First-principles data

| formula | system | method | remark | result |
|---|---|---|---|---|
| a-HfO2 (6.7 OH/nm²) | reaction O-H* + Hf(OtBu)4 → O-Hf(OtBu)3* + tBuOH (Hf(OtBu)4 = tetrakis(tert-butoxo)hafnium) at a full inhibitor layer of butylphosphonic acid (bound by BuPO3H2 + OH* → PC4H10O3* + H2O; 3.3 per nm²), 1.19 nm² supercell, gas pressure 10 Pa | transition-state theory on optB88-vdW//r2SCAN+rVV10 | not checked against measurements; crowded by its periodic images; from a constrained structure, not a true saddle; one patch of a glass that a learned potential made; other bonds change too; with estimated vibrations | log10 of the forward rate constant from the adsorbed state (s⁻¹) at 250 °C -58.8 |
| amorphous Al2O3 with 7.2 OH per nm² | reaction CoCp(CO)2 → Co(C5H5)(CO)* + CO (CoCp(CO)2 = dicarbonyl(cyclopentadienyl)cobalt), 1.11 nm² cell, gas at 10 Pa | transition-state theory on rev-vdW-DF2//r2SCAN+rVV10 | this method missed its lab check on sticking probabilities; includes a surface proton's move; one patch of a glass that a learned potential made; the slab has a lower form; with estimated vibrations | log10 of the forward rate constant from the adsorbed state (s⁻¹) at 250 °C -1.6 |
| a-SiO2 (4.1 OH/nm²) | reaction O-H* + Ru(EtCp)2 → O-Ru(EtCp)* + EtCpH (Ru(EtCp)2 = bis(ethylcyclopentadienyl)ruthenium) at a full inhibitor layer of butylphosphonic acid (bound by BuPO3H2 + OH* → PC4H10O3* + H2O; 3.4 per nm²), 1.45 nm² supercell, gas pressure 10 Pa | transition-state theory on ωB97M-V//r2SCAN+rVV10 | not checked against measurements; from a constrained structure, not a true saddle; one patch of a glass that a learned potential made; the slab has a lower form; with estimated vibrations | log10 of the forward rate constant from the adsorbed state (s⁻¹) at 250 °C -64.0 |
| hydroxylated ZrO2(-111) in the monoclinic phase, with 4.5 bridging OH/nm² | reaction MoCl5 → MoCl4* + Cl* at a full inhibitor layer of (dimethylamino)trimethylsilane (bound by SiMe3(NMe2) + H* → SiC3H9* + C2H7N; 3.0 per nm²), 1.33 nm² supercell, gas pressure 10 Pa | transition-state theory on rev-vdW-DF2//r2SCAN+rVV10 | not checked against measurements; from a constrained structure, not a true saddle; the top may be a constrained point on the way into the layer; with estimated vibrations | log10 of the forward rate constant from the adsorbed state (s⁻¹) at 400 °C 2.7 |
| clean Ru(0001) | reaction [C6H15O3Si]* + Ru(EtCp)2 → EtCp* + [C6H15O3Si]Ru(EtCp)* (Ru(EtCp)2 = bis(ethylcyclopentadienyl)ruthenium) at a full inhibitor layer of trimethoxy(propyl)silane (bound by Si(nPr)(OMe)3 → SiC6H15O3* + ½ H2; 1.9 per nm²), 1.57 nm² supercell, gas pressure 10 Pa | transition-state theory on rev-vdW-DF2//r2SCAN+rVV10 | not checked against measurements; a higher saddle may lie on the way; with estimated vibrations | log10 of the forward rate constant from the adsorbed state (s⁻¹) at 250 °C -23.0 |
| amorphous Si3N4 with 4.3 NH2 and 4.3 NH per nm² | reaction N-H* + Si3H8 → N-SiH(SiH3)2* + H2, 1.16 nm² cell, gas at 10 Pa | transition-state theory on rev-vdW-DF2//r2SCAN+rVV10 | this method missed its lab check on sticking probabilities; a higher saddle may lie on the way; a lower path may exist; its edge-sharing tetrahedra may be unusually reactive; one patch of a glass that a learned potential made; the slab has a lower form; with estimated vibrations | log10 of the forward rate constant from the adsorbed state (s⁻¹) at 250 °C -1.0 |
| clean W(110) | reaction Hf(NMe2)4 → Hf(NMe2)3* + NMe2* (Hf(NMe2)4 = tetrakis(dimethylamido)hafnium) at a full inhibitor layer of hexamethyldisilazane (bound by SiMe3(NHSiMe3) → Si2C6H18N* + ½ H2; 2.0 per nm²), 1.48 nm² supercell, gas pressure 10 Pa | transition-state theory on rev-vdW-DF2//r2SCAN+rVV10 | not checked against measurements; from a constrained structure, not a true saddle; the inhibitors move aside, over an unknown barrier; with estimated vibrations | log10 of the forward rate constant from the adsorbed state (s⁻¹) at 250 °C -26.1 |
| Si(100)-(2×1), with one H on each dimer atom | reaction Hacac → acac* + H* (by O-H scission, opening one of the surface's Si-Si bonds; Hacac = acetylacetone (enol)), 1.18 nm² cell, gas at 10 Pa | transition-state theory on optB88-vdW//r2SCAN+rVV10 | r2SCAN+rVV10 missed its lab check on sticking probabilities; the saddle may be that of another motion; with estimated vibrations | log10 of the forward rate constant from the adsorbed state (s⁻¹) at 250 °C -0.1 |
| pristine TiN(100) | reaction [C5H9O2]* + MoCl5 → Cl* + [C5H9O2]MoCl4* at a full inhibitor layer of pivalic acid (bound by tBuCOOH → C5H9O2* + ½ H2; 3.9 per nm²), 1.78 nm² supercell, gas pressure 10 Pa | transition-state theory on rev-vdW-DF2//r2SCAN+rVV10 | not checked against measurements; each molecule is taken to wait as the bound ion; from a constrained structure, not a true saddle; the adsorbed precursor is ionized, so this holds only at about one per cell; the reference layer relaxed to a lower form; with estimated vibrations | log10 of the forward rate constant from the adsorbed state (s⁻¹) at 400 °C -18.9 |
| amorphous WO3 with 4.1 OH per nm² (a model of tungsten's native oxide) | reaction Ru(acac)2(CO)2 → Ru(acac)(CO)2* + acac* (Ru(acac)2(CO)2 = bis(acetylacetonato)dicarbonylruthenium), 1.46 nm² cell, gas at 10 Pa | transition-state theory on HSE06-D3(BJ)//r2SCAN+rVV10 | r2SCAN+rVV10 missed its lab check on sticking probabilities; one patch of a glass that a learned potential made; with estimated vibrations | log10 of the forward rate constant from the adsorbed state (s⁻¹) at 250 °C -8.1 |
| surface product of Ru(tmm)(CO)3 + O-H* → O-Ru(CO)3(tmm·H)* on a-TiO2 with 4.1 OH sites per square nanometer | reaction Ru(CO)3(tmm·H)* + H2 → RuH(CO)3* + tmm·H2, 1.46 nm² supercell, gas pressure 10 Pa | transition-state theory on ωB97M-V//r2SCAN+rVV10 | not checked against measurements; one patch of a glass that a learned potential made; with estimated vibrations | log10 of the forward rate constant from the adsorbed state (s⁻¹) at 250 °C -2.9 |
| bare Mo(110) | reaction Ru(tmm)(CO)3 → C7H5O3Ru* + H* (by C-H scission; Ru(tmm)(CO)3 = tricarbonyl(trimethylenemethane)ruthenium) at a full inhibitor layer of acetylacetone (enol) (bound by Hacac → C5H7O2* + ½ H2; 3.3 per nm²), 1.54 nm² cell, gas at 10 Pa | transition-state theory on rev-vdW-DF2//r2SCAN+rVV10 | not checked against measurements; with estimated vibrations | log10 of the forward rate constant from the adsorbed state (s⁻¹) at 250 °C -16.6 |
| clean Co(0001) | reaction Zr(NMe2)4 → Zr(NMe2)3* + NMe2* (Zr(NMe2)4 = tetrakis(dimethylamido)zirconium), 0.84 nm² supercell, gas pressure 10 Pa | transition-state theory on optB88-vdW//r2SCAN+rVV10 | r2SCAN+rVV10 missed its lab check on sticking probabilities; crowded by its periodic images | log10 of the forward rate constant from the adsorbed state (s⁻¹) at 250 °C 7.8 |
| clean Cu(111) | reaction [C4H9S]* + SiH3(NiPr2) → NiPr2* + [C4H9S]SiH3 (SiH3(NiPr2) = (diisopropylamino)silane) at a full inhibitor layer of butanethiol (bound by BuSH → C4H9S* + ½ H2; 6.1 per nm²), 1.48 nm² supercell, gas pressure 10 Pa | transition-state theory on optB88-vdW//r2SCAN+rVV10 | not checked against measurements; a surface atom is drawn up, over an unknown barrier; an inhibitor lifts off the surface, over an unknown barrier; from a constrained structure, not a true saddle; with estimated vibrations | log10 of the forward rate constant from the adsorbed state (s⁻¹) at 250 °C -18.2 |
| Cu2O(100) with 5.6 bridging OH per nm² (a model of copper's native oxide) | reaction MoCl5 → MoCl4* + Cl*, 1.43 nm² cell, gas at 10 Pa | transition-state theory on HSE06-D3(BJ)//r2SCAN+rVV10 | r2SCAN+rVV10 missed its lab check on sticking probabilities; a lower path may exist; a spin crossing wasn't calculated; an electron probably moves on adsorption; includes a rearrangement of the surface; its electronic state is in doubt; with estimated vibrations | log10 of the forward rate constant from the adsorbed state (s⁻¹) at 250 °C 8.4 |